Task: estimate the HSE06@PBE result for cubic barium chloride [Fm-3m].
Answer: calculated energy gap 6.74 eV

Task: estimate the DFT-PBEsol result for tetragonal In4Te2SeS [I-4m2] (+1.5% biaxial strain in the (001) plane).
Answer: calculated energy gap 0.00 eV

Q: What does GW (G0W0@PBEsol) give for monoclinic MgAlSe2I [P2/m] (+5.4% shear strain between [001] and [010])?
A: The calculated energy gap is 2.11 eV.

Q: What does DFT-PBEsol give for tetragonal Sr2FeO3Cl [P4/nmm] (no spin)?
A: The calculated energy gap is 0.00 eV.